formula & symmetry & functional & remark & formation energy [eV/atom] \\
\hline
tetragonal SnZrBa₂O₆ & P4/mmm, tetragonal & GGA-PBE & - & -2.7 \\
orthorhombic ZrHf₃N₂ & Amm2, orthorhombic & GGA-PBE & doubtful: it includes the strain energy of another functional's geometry & -1.2 \\